{"compound": "As2SSe2", "space_group": "C2/m", "system": "Sb dopant on a Se site (Sb_Se) (3-fold site), 1 in every 12 substituted", "method": "r2SCAN+D3(BJ)", "length of lattice vector a [Å]": 13.82, "cell parameter along the b axis [Å]": 3.664, "unit cell dimension c [Å]": 9.461, "doped-site bond distance d_avg, averaged over the 3 nearest neighbours [Å]": 2.726, "relative variation of the volume per atom [%]": 0.690}
{"compound": "SrMg2PtSi", "space_group": "I4mm", "system": "Ag substituting for Pt, 1 in 5", "method": "LDA", "density of states within about 0.4 eV of the Fermi energy [states/eV per atom]": 0.426}
{"compound": "Mn2Cr3AlS8", "space_group": "R-3m", "system": "neutral interstitial S (S_i), periodic cell with 28 atoms", "method": "M08-SO", "calculated largest energy gap near the Fermi level [eV]": 3.538, "calculated energy of the lowest unoccupied state relative to the highest occupied state [eV]": 3.538, "net spin magnetisation per cell [μ_B]": 2, "largest single-site spin moment (m_max) [μ_B]": 4.566}
{"compound": "Mg3SnSe4", "space_group": "I-42m", "system": "(100) surface, 6.1 Å film", "method": "r2SCAN+D3(BJ)", "ionisation energy [eV]": 5.5}
{"compound": "PtSe2Br2", "system": "neutral Se antisite on the Br site (Se_Br) in a sheet, periodic cell with 20 atoms", "method": "GGA-PBEsol", "remark": "doubtful", "calculated largest energy gap near the Fermi level [eV]": 0.683}
{"compound": "W3P", "space_group": "C2", "method": "r2SCAN+SOC", "density of states within about 0.4 eV of the Fermi energy [states/eV per atom]": 0.573}
{"compound": "BaPd2PSb", "space_group": "Fmmm", "system": "S substituting for P, 1 in 6", "method": "r²SCAN", "length of lattice vector a [Å]": 6.504, "cell parameter along the b axis [Å]": 6.508, "unit cell dimension c [Å]": 21.07, "doped-site bond distance d_avg, averaged over the 4 nearest neighbours [Å]": 2.560, "relative variation of the volume per atom [%]": 0.266}
{"compound": "In3Ga2Al3N8", "space_group": "Cmm2", "method": "HSE06", "calculated largest energy gap near the Fermi level [eV]": 2.264, "calculated energy of the lowest unoccupied state relative to the highest occupied state [eV]": 2.264}
{"compound": "(100)-oriented KGdPdO3 surface", "space_group": "C2/m", "system": "18.8 Å slab", "method": "HSEsol", "magnetization M [μ_B/atom]": 1.2}
{"compound": "epsilon-TaN", "space_group": "P-62m", "method": "LDA", "density of states within about 0.4 eV of the Fermi energy [states/eV per atom]": 0.115}
{"compound": "3R-LaCuO2", "method": "evGW0@PBEsol", "median of the optical transition energies [eV]": 8.009}
{"compound": "LaAg2Al2", "space_group": "Cmme", "system": "Li substituting for Ag (4-fold site), 1 in 12", "method": "HSE06", "substitution energy [eV]": 0.4}
{"compound": "MgScCu2Ga2", "space_group": "P-3m1", "method": "r²SCAN", "length of lattice vector a [Å]": 4.257, "unit cell dimension c [Å]": 6.113}
{"compound": "NbWMo2Se8", "space_group": "Cm", "system": "neutral vacancy on the Se sublattice (V_Se) (site 4 of 8), periodic cell with 24 atoms", "method": "HSE06", "density of states within about 0.4 eV of the Fermi energy [states/eV per atom]": 0.260}
{"compound": "InGa5PAs5", "space_group": "P1", "method": "SevenNet-0 (machine-learned potential)", "ΔH_f [eV/atom]": -0.3}
{"compound": "Mg2YSi2", "space_group": "P4/mmm", "method": "vdW-DF3-opt2", "density of states within about 0.4 eV of the Fermi energy [states/eV per atom]": 0.341}
{"compound": "HfCrPt6", "space_group": "P4/mmm", "system": "neutral vacancy on the Pt sublattice (V_Pt) (next to 2 Cr, 2 Hf and 8 Pt), vs. pure elements, 32 atoms/cell", "method": "HSE06", "remark": "doubtful: it includes the strain energy of another functional's geometry", "E_form [eV]": 2.1}
{"compound": "(110)-oriented V8Co surface", "space_group": "I4/mmm", "system": "6.2 Å slab", "method": "LDA", "density of states within about 0.2 eV of the Fermi energy [states/eV per atom]": 1.506}
{"compound": "V3SnGe5", "space_group": "C2", "method": "r²SCAN", "theoretical density [g/cm3]": 7.657, "average nearest-neighbor distance [Å]": 2.592, "length of lattice vector a [Å]": 4.877, "cell parameter along the b axis [Å]": 8.443, "unit cell dimension c [Å]": 6.685, "∠(a, c) of the conventional cell [degrees]": 90.13}
{"compound": "(10-10)-oriented Hf2RuAl3 surface", "space_group": "P63/mmc", "system": "4.5 Å slab", "method": "r²SCAN", "surface energy [J m-2]": 1.9}
{"compound": "(010)-oriented Sr3Ir2Ga4 surface", "space_group": "C2/m", "system": "8.9 Å slab", "method": "HSE06", "E_vac − E_F [eV]": 3.3}
{"compound": "(11-20)-oriented RbCdIrCl6 surface", "space_group": "P312", "system": "6.5 Å slab", "method": "LDA", "ionisation energy [eV]": 6.3}
{"compound": "Pd5Ge", "space_group": "C2/m", "method": "BEEF-vdW", "density of states within about 0.4 eV of the Fermi energy [states/eV per atom]": 0.708}
{"compound": "Nb6Mo5Pt", "space_group": "C2/m", "system": "neutral Nb antisite on the Mo site (Nb_Mo) (site 3 of 3), vs. pure elements, 24 atoms/cell", "method": "r²SCAN", "E_form [eV]": 0.1}